Simulation summary

HfZrTiIn (space group Pmmm) by vdW-DF-cx (remark: doubtful: it includes the strain energy of another functional's geometry) → HfTi2In–HfZr2In mixing energy (P4/mmm endmembers as reference) 7.712 meV atom⁻¹